According to r²SCAN, Ca2InGaN2 (space group P4mm) has an electronic density of states near the Fermi level (within about 0.2 eV) of 0.132 states/eV per atom.

According to SCAN, Lu₂Mo₂C₃ (space group C2/m, No. 12) (+1.5% biaxial strain in the (001) plane, other dimensions held) has an electronic density of states near the Fermi level (within about 0.2 eV) of 0.309 states/eV per atom.

At the GGA-PBEsol level, Fe₆IrSi (space group R3̄m, No. 166) (remark: doubtful: two programs disagree under PBEsol) shows an electronic density of states near the Fermi level (within about 0.2 eV) of 0.884 states/eV per atom and a spin polarisation near the Fermi level of -14.06 %.

At the WC level, blue gold (AuIn₂) (+1.5% uniaxial strain along [111], other dimensions held) shows an electronic density of states near the Fermi level (within about 0.2 eV) of 0.347 states/eV per atom and a Fermi-surface average of vF of 11.54 10⁵ m/s.

At the r²SCAN level, Ti5Ta (space group Amm2) shows an electronic density of states near the Fermi level (within about 0.2 eV) of 1.252 states/eV per atom.

According to r2SCAN+rVV10, Cr₃Sn (space group Pm3̄n, No. 223) has an electronic density of states near the Fermi level (within about 0.2 eV) of 0.881 states/eV per atom.

At the HSE level, Sn2SeTe (space group Pmn21) (on the lattice of Ge2SeTe) shows an electronic density of states near the Fermi level (within about 0.2 eV) of 0.027 states/eV per atom.

According to r²SCAN, MnGeS₄ (space group C2/m, No. 12) has an electronic density of states near the Fermi level (within about 0.2 eV) of 0.115 states/eV per atom, a spin polarisation near the Fermi level of 11.04 % and a maximum local spin moment of 3.065 μB.

According to PBEsol+SOC, MoCu₅ (space group P6̄2m, No. 189) has an electronic density of states near the Fermi level (within about 0.2 eV) of 0.518 states/eV per atom.

At the HSE level, Ti₄W₅ (space group P3̄m1, No. 164) (+2% biaxial strain in the (10-10) plane) shows an electronic density of states near the Fermi level (within about 0.2 eV) of 0.938 states/eV per atom, a strain-induced change in total energy of 11.29 meV/atom and a mean in-plane stress (negative in compression) of 5.484 GPa.

At the GGA-PBEsol level, Ti2PdNiSi4 (space group Pm) (-3.6% uniaxial strain along [010], other dimensions held) shows an electronic density of states near the Fermi level (within about 0.2 eV) of 0.389 states/eV per atom, a strain-induced change in total energy of 16.83 meV/atom and a uniaxial tensile stress (negative in compression) of -11.62 GPa.

At the optB88-vdW level, Hf₂IrAl₅ (space group C2/m, No. 12) (on the lattice of Ti2IrAl5) shows an electronic density of states near the Fermi level (within about 0.2 eV) of 0.418 states/eV per atom.

According to GGA-PBEsol, Na2Te5 (space group C2/m) has an electronic density of states near the Fermi level (within about 0.2 eV) of 0.161 states/eV per atom.

At the HSE level, ScTa5 (space group Cm) (at 1 GPa) shows an electronic density of states near the Fermi level (within about 0.2 eV) of 0.666 states/eV per atom.

At the rVV10 level, 2H-TaSe2 (space group P63/mmc) (-2.4% uniaxial strain along [1-100]) shows an electronic density of states near the Fermi level (within about 0.2 eV) of 0.847 states/eV per atom, a strain-induced change in total energy of 5.159 meV/atom and a uniaxial tensile stress (negative in compression) of -3.026 GPa.

According to optB86b-vdW, rock-salt cadmium oxide (+0.8% biaxial strain in the (001) plane) has an electronic density of states near the Fermi level (within about 0.2 eV) of 0.232 states/eV per atom, a Fermi-surface average of vF of 2.171 10⁵ m/s, a strain-induced change in total energy of 0.897 meV/atom and a mean in-plane stress (negative in compression) of 1.554 GPa.

According to r²SCAN, CoNi3Ge2Si2 (space group Amm2) has an electronic density of states near the Fermi level (within about 0.2 eV) of 0.187 states/eV per atom.

At the PBEsol+SOC level, UHg₂ (space group P6/mmm, No. 191) shows an electronic density of states near the Fermi level (within about 0.2 eV) of 1.612 states/eV per atom, a maximum local spin moment of 2.656 μB and a highest atom-resolved orbital moment mL in absolute value of 1.952 μB.

According to PBEsol+SOC, Co₂NiGe (space group P4/mmm, No. 123) has an electronic density of states near the Fermi level (within about 0.2 eV) of 1.357 states/eV per atom, a maximum local spin moment of 1.030 μB and a highest atom-resolved orbital moment mL in absolute value of 0.066 μB.

According to r²SCAN, Zr₆ZnSb₂ (space group P6̄2m, No. 189) (at 1 GPa) has an electronic density of states near the Fermi level (within about 0.2 eV) of 0.534 states/eV per atom.

At the GGA-PBEsol level, MnPt₂Ni₃ (space group Pmmm, No. 47) (at 4 GPa) shows an electronic density of states near the Fermi level (within about 0.2 eV) of 1.570 states/eV per atom, a spin polarisation near the Fermi level of 9.26 % and a maximum local spin moment of 2.963 μB.

At the GGA-PBEsol level, Ga₃BN₂As₂ (space group Pm, No. 6) shows an electronic density of states near the Fermi level (within about 0.2 eV) of 0.036 states/eV per atom.

At the r2SCAN+rVV10 level, HfMoSnS₆ (space group Cm, No. 8) shows an electronic density of states near the Fermi level (within about 0.2 eV) of 0.358 states/eV per atom.

At the r²SCAN level, La₂PtLi (space group Pmc2₁, No. 26) (on the lattice of La2PtPd) shows an electronic density of states near the Fermi level (within about 0.2 eV) of 0.929 states/eV per atom.

According to r²SCAN, FeCo₅Zn₂ (space group I4/mmm, No. 139) has an electronic density of states near the Fermi level (within about 0.2 eV) of 0.556 states/eV per atom, a spin polarisation near the Fermi level of -46.06 % and a maximum local spin moment of 2.926 μB.

According to DFT-LDA, AgCo₂Cu₂Al₅ (space group C2/m, No. 12) has an electronic density of states near the Fermi level (within about 0.2 eV) of 0.458 states/eV per atom.

According to DFT-LDA, TaTi₂S₂Se₄ (space group P3m1, No. 156) has an electronic density of states near the Fermi level (within about 0.2 eV) of 0.467 states/eV per atom.

At the HSE level, LaFe₂Zn₂C (space group P4/mmm, No. 123) (on the lattice of LaRu2Zn2C) shows an electronic density of states near the Fermi level (within about 0.2 eV) of 0.429 states/eV per atom, a spin polarisation near the Fermi level of 19.01 %, a C11 of 61.58 GPa, a C12 of 169.6 GPa, a C13 of 64.56 GPa and a C33 of 193.3 GPa.

According to r2SCAN+D3(BJ), Nb₃Te₂ (space group I4/mmm, No. 139) (+1.5% uniaxial strain along [110]) has an electronic density of states near the Fermi level (within about 0.2 eV) of 0.478 states/eV per atom, a strain-induced change in total energy of 3.088 meV/atom and a uniaxial tensile stress (negative in compression) of 3.015 GPa.

At the r²SCAN level, LaCoSiP (space group P4/nmm) (on the lattice of LaIrSiP) shows an electronic density of states near the Fermi level (within about 0.2 eV) of 0.433 states/eV per atom, a spin polarisation near the Fermi level of 20.46 %, a modulus of rigidity (Hill average) of 44.73 GPa, an E_Hill of 108.8 GPa, a C11 of 173.0 GPa and a C12 of 43.79 GPa.

At the r2SCAN+SOC level, WIn8 (space group I4/mmm) shows an electronic density of states near the Fermi level (within about 0.2 eV) of 0.595 states/eV per atom.

According to r²SCAN, Cu₅AgNi₂ (space group I4/mmm, No. 139) has an electronic density of states near the Fermi level (within about 0.2 eV) of 0.536 states/eV per atom, a modulus of rigidity (Hill average) of 55.02 GPa, an E_Hill of 148.6 GPa, a C11 of 210.3 GPa, a C12 of 132.9 GPa and a C13 of 151.7 GPa.